Simulation summary

amorphous HfO₂ surface with an OH density of 6.7 nm⁻², reaction O-H* + HfCl4 → O-HfCl3* + HCl at a full inhibitor layer of ethanol (bound by EtOH + OH* → C2H5O* + H2O; 5.9 per nm²), 1.19 nm² supercell, gas pressure 10 Pa by transition-state theory on rev-vdW-DF2//r2SCAN+rVV10 (remark: not checked against measurements; one patch of a glass that a learned potential made; with estimated vibrations) → log10 of the rate constant from the adsorbed state in s⁻¹ at 250 °C -3.4
amorphous SiO₂ bearing 4.1 fluorine atoms per square nanometer, reaction F* + SiMe3(NMe2) → NMe2* + SiMe3F (SiMe3(NMe2) = (dimethylamino)trimethylsilane), 1.45 nm² supercell, gas pressure 10 Pa by transition-state theory on optB88-vdW//r2SCAN+rVV10 (remark: r2SCAN+rVV10 missed its lab check on sticking probabilities; one patch of a glass that a learned potential made; the slab has a lower form; with estimated vibrations) → log10 of the rate constant from the adsorbed state in s⁻¹ at 250 °C -1.3